Calculated properties

lone H adatom on an octahedrally coordinated (1T) ZrS2 monolayer by r2SCAN+rVV10 (remark: may depend on the cell and k-mesh) → shortest interatomic distance to S at the top of the lowest hopping barrier 1.68 Å, transition-state height above the clean surface's topmost atom, for the lowest-barrier hop 0.19 Å, Bader charge at the transition state of the lowest-barrier hop 0.21 e, absolute Hirshfeld spin moment of the adatom at the saddle point of the easiest hop 0.00 Bohr magnetons